Ti4Cr3Li11O18 (C2/m) by r²SCAN+U -> calculated VBM–CBM gap 2.41 eV
CrFeBa2O5 (Pmma) by r²SCAN+U -> average volume per atom 15.6 Å³ per atom
Sn2Sr6NF (111) (Fm-3m) by r²SCAN+rVV10 (remark: may be polar) -> surface energy σ 0.80 J/m^2
Cs4CNBr3 (Aem2) by r2SCAN meta-GGA -> E_form -1.47 eV atom⁻¹
PaYCeO6 (P3m1) by r2SCAN meta-GGA -> E_form -3.90 eV atom⁻¹
Al4RhLaSi2 (P4/mmm) by r2SCAN meta-GGA -> E_form -0.68 eV atom⁻¹
SrV3Si2 (P4/mmm) by r2SCAN meta-GGA -> ρ 4.94 g/cm3, signed distance to the hull of all other phases (positive above) 274 meV/atom, cohesive energy (E_coh) 4.47 eV atom⁻¹, N(EF) 0.35 per eV per atom
CuCoAuSe3 (Pm) by r²SCAN+rVV10 -> average volume per atom 17.3 Å³ per atom
Y3MgSn2 (P-31m) by r2SCAN meta-GGA -> calculated VBM–CBM gap 0.00 eV
Co4FeGe (C2/m) by r2SCAN meta-GGA -> ρ 8.78 g/cm3, signed distance to the hull of all other phases (positive above) 89 meV/atom, cohesive energy (E_coh) 4.62 eV atom⁻¹, N(EF) 0.72 per eV per atom
MoP2O6 (P21/m) by r2SCAN meta-GGA -> E_form -2.07 eV atom⁻¹
MgS (P42/mmc) by DD-RSH-CAM -> calculated DD-RSH-CAM minimum direct gap minus fundamental gap 0.20 eV
NiInC (P3m1) by r2SCAN meta-GGA -> ρ 6.97 g/cm3, signed distance to the hull of all other phases (positive above) 82 meV/atom, cohesive energy (E_coh) 4.95 eV atom⁻¹, N(EF) 0.29 per eV per atom
CuAg2SbO4 (P2/c) by r²SCAN+rVV10 -> ρ 6.60 g/cm3, cohesive energy (E_coh) 3.90 eV atom⁻¹, N(EF) 0.051 per eV per atom
AlTiY2 (P3) by r2SCAN meta-GGA (remark: the magnetic order is undecided) -> total magnetic moment per atom 0.12 μB per atom
Ga3LaO3 (P21) by r2SCAN meta-GGA -> average volume per atom 14.5 Å³ per atom